formula & system & method & shortest distance from the central antimony atom to a ligand chlorine atom [Å] & longest center-to-ligand Sb–Cl distance [Å] & distance between the antimony and nitrogen atoms [Å] & Cl–Sb–Cl angle [degrees] & min ∠Cl-Sb-N [degrees] & largest angle subtended at Sb by Cl and N [degrees] \\
\hline
gaseous SbCl2(NHtBu) & name: (tert-butylamido)dichloroantimony & ωB97X-D3(BJ) & 2.334 & 2.369 & 1.978 & 96 & 92 & 101 \\